According to r2SCAN, Li2Cd5O5 (Amm2, No. 38) (temperature: 300) (remark: without scattering by electrons; metallic, and in good metals electrons carry most of the heat; the lattice part leaves out scattering by electrons, so may be too high) has a lattice thermal conductivity in its best direction at 300 K by the Boltzmann equation in r2SCAN of 4.29 W/(m K), a mean lattice thermal conductivity with one isotope of each element at 300 K by the Boltzmann equation in r2SCAN of 3.32 W/(m K), a lattice thermal conductivity along a at 300 K by the Boltzmann equation in r2SCAN of 4.29 W/(m K), a lattice thermal conductivity along b at 300 K by the Boltzmann equation in r2SCAN of 4.03 W/(m K) and a lattice thermal conductivity along c at 300 K by the Boltzmann equation in r2SCAN of 1.55 W/(m K).
According to r2SCAN, LaRhCu (Imma, No. 74) has a density of 9.23 g/cm³, an energy above competing phases of 60 meV/atom, a cohesive energy of 4.92 eV/atom and a states at Fermi level of 0.40 per eV per atom.